| Formula | Case | Functional | Remark | Arrhenius activation energy E$_{a}$ with the adsorbed state as initial state, T = 250 °C [eV] | log10 of the surface reaction rate constant relative to the adsorbed state, k in s⁻¹, T = 250 °C | log k$_{b}$ (base 10, backward reaction, s⁻¹) at 250 °C | log10 of the reactive sticking coefficient at 250 °C |
|---|---|---|---|---|---|---|---|
| amorphous Si$_{3}$N$_{4}$, surface groups: 4.3 NH$_{2}$/nm² + 4.3 NH/nm² | reaction [C6H4N3]* + Mo(CO)6 → [C6H4N3]Mo(CO)5* + CO at a full inhibitor layer of benzotriazole (bound by benzotriazole + NH2* → C6H4N3* + NH3; 3.4 per nm²), supercell area 1.16 nm², p$_{gas}$ = 10 Pa | transition-state theory on optB88-vdW//r2SCAN+rVV10 | not checked against measurements; its edge-sharing tetrahedra may be unusually reactive; one patch of a glass that a learned potential made; other bonds change too; the slab has a lower form; with estimated vibrations | 1.70 | -4.1 | 7.6 | -13.9 |